First-principles data

Ti3NbO8 [C2/m]
functional: r²SCAN+U and HSE06
remark: has imaginary modes
electronic contribution to the dielectric constant: 6.41
index of refraction (n): 2.53
optical birefringence: 0.473
electronic zero-frequency reflectivity R(0): 0.188
high-frequency polarizability α_∞: 20.1 Å³ per formula unit
highest polar longitudinal optical phonon frequency: 824 cm^-1

RuOF2 [Immm]
functional: hybrid DFT (HSE06)
electronic contribution to the dielectric constant: 13.4
index of refraction (n): 3.66
optical birefringence: 4.229
electronic zero-frequency reflectivity R(0): 0.326
high-frequency polarizability α_∞: 9.16 Å³ per formula unit